Simulation summary

bond scission in SiCl2OCH(CH3)2* giving CH3CH(CH3)O* and SiCl2* on C49-TiSi2(021) terminated by Si atoms (lattice constants a < c < b)
functional: rev-vdW-DF2
remark: not checked against measurements
reaction energy (each species adsorbed separately): -0.39 eV

amorphous oxide with a metal composition of In:Ga:Zn = 2:1:1, Zn atom (neighbours O at 1.95, 1.99, 2.03 and 2.46 Å; H at 1.70 Å; nearest metal Zn at 2.92 Å; 1.7 Å from the defect) at an O vacancy holding one H (charge +1; as H on metal; the missing O was bonded to 1 In, 1 Ga and 2 Zn; nearest metals In at 1.9 Å, Zn at 2.0 Å, Zn at 2.1 Å, Ga at 2.2 Å and Ga at 3.6 Å)
functional: HSE06 ΔSCF on r²SCAN geometries
remark: not checked against measurements; a learned potential made the glass; without the cell's charged background, about 0.2 eV higher per unit of positive charge
core-level Zn 2p binding-energy shift (relative to its element's mean in the defect-free film): 0.18 eV

β-Si3N4(0001) with 6.0 NH2 and 6.0 NH per nm², etch step (*N)2SiF2 + HF(g) + NH3(g) → (*N)SiF3 + *NH + NH3(g) (HF breaking the Si-N back bond, with NH3 as the proton's relay; once the site has reacted with 1 HF; the site also has a dative bond to *NH2), 1.50 nm² cell
functional: transition-state theory on ωB97M-V//r²SCAN+rVV10
remark: r2SCAN+rVV10 missed its lab check on barriers
log10 of the rate constant of crossing the barrier in s⁻¹ (from the adsorbed state, 25 °C): -12.7
log10 of the rate constant of crossing the barrier in s⁻¹ (from the adsorbed state, 250 °C): -2.0
log10 of the rate constant of crossing the barrier in s⁻¹ (from the adsorbed state, 600 °C): 3.7

clean Pt(111) surface, C atom (in C9H9O3Ru; bonded to 3 H and C) of the adsorbed product of the step Ru(dmbd)(CO)3 → C9H9O3Ru* + H* (Ru(dmbd)(CO)3 dissociates at a C-H bond of one of the diene's methyls; dmbd = 2,3-dimethylbutadiene), surface coverage 0.94 nm⁻²
functional: r²SCAN on r²SCAN+rVV10 geometries
remark: the program warned about the relaxation's electronic state; the product may have lower forms
Bader charge of C (ground state): 0.00 e
Bader charge of C (with the core hole, counting its charge): -1.13 e
adsorbate's gain of Bader electrons with the core hole (which overstates the charge transfer): 0.62

gas-phase reaction TaCl(OiPr)4 → Ta(OiPr)4 + Cl
functional: r²SCAN-D4//PBE0-D3(BJ)
bond dissociation enthalpy at 298 K: 462.0 kJ/mol

monoclinic ZrO2 (space group P21/c), vacancy of O next to interstitial H, charge -2, spin 1/2, on the O site with 4 Zr at a mean 2.21 Å, about C1 symmetry, nucleus: Zr with 6 O at 2.08 to 2.27 Å, 3.44 Å from the atom with the most spin
functional: PBEsol on HSE06 geometries
remark: not checked against measurements
quadrupole coupling eQVzz/h of ⁹¹Zr: -38.2 MHz

SiGe (F-43m) with Sb replacing 3.7% of the Si atoms (8.7×10²⁰ cm⁻³), long-range-ordered alloy, regularly spaced neutral dopants, constrained to the pristine r2SCAN cell, no SO coupling
functional: LAK on r²SCAN geometries
remark: the same calculation in HSE06 missed its lab check
theoretical change in the band gap on doping (between the host-like band edges): -0.020 eV

gas-phase reaction BF3(AsH3) → BF3 + AsH3
functional: ωB97M(2)//PBE0-D3(BJ)
remark: this method missed its lab check; a ligand is only loosely held
bond dissociation enthalpy at 298 K: 6.4 kJ/mol